According to SevenNet-l3i5 (machine-learned potential), Cu4HfGeO8 (space group C2/m) has a wavenumber of the lowest-lying optical phonon at the Brillouin zone centre (negative if imaginary) of 76.48 1/cm.
At the LAK level, Si2CGe (space group C2/m) (remark: doubtful: a label or description may not fit the structure that was computed) shows a density of states within about 0.2 eV of the Fermi energy of 0.223 states/eV per atom.
At the rev-vdW-DF2 level, GeH4 (space group C2/c) shows a ΔE relative to P212121 of 126.0 meV per atom.
According to DFT (PBEsol), Ta3Zn (space group Pm-3n) (cell parameters taken from Ta3Au) has an average nearest-neighbor distance ⟨dNN⟩ of 2.665 Å and an average nearest-neighbor distance at the 12-coordinate Zn site of 2.894 Å.
At the DFT (PBEsol) level, wurtzite-stannite Cu2ZnSiSe4 shows a strong-absorption edge at α = 10 × 10⁴ cm⁻¹ of 2.176 eV, a spectral reflectance at 589 nm of 32.19 %, a refractive index at a wavelength of 589 nm of 3.575, an optical constant k at λ = 589 nm of 0.401, a refractive index at a wavelength of 193 nm of 1.942 and an optical constant k at λ = 193 nm of 2.139.
According to PET-OMat-S (machine-learned potential), Cd2HgZnSeTe3 (space group Pmm2) has an atomic volume of 33.1 Å^3/atom.
At the MACE-MPA-0 (machine-learned potential) level, CdTa2O6 (space group C2/m) shows a wavenumber of the lowest-lying optical phonon at the Brillouin zone centre (negative if imaginary) of 80.96 1/cm.
At the LMBJ level, Li2CdSiSe3Te (space group Cm) shows an electron effective mass of 0.26 m_0.
According to MS-B86bl, Sc3AsSeS (space group Imm2) (-1% (001) biaxial strain) has an atomic volume of 19.6 Å^3/atom.
According to rev-vdW-DF2, Re2SSe3 (space group P3m1) (remark: doubtful: it relaxed to a cell whose proportions differ from the given one's by over 8%) has a density of states within about 0.2 eV of the Fermi energy of 0.856 states/eV per atom, an arithmetic mean of the Voigt and Reuss shear moduli of 24.80 GPa, an E_Hill of 62.70 GPa, an elastic stiffness c11 of 97.31 GPa, an elastic stiffness c12 of 3.07 GPa and an elastic stiffness c13 of 34.50 GPa.
At the BEEF-vdW level, ZnLi7 (space group Fm-3m) shows an atomic volume of 17.7 Å^3/atom.
According to rVV10, C5H10N2Te2 (space group C2/c) has a calculated direct gap Eg,dir of 1.141 eV.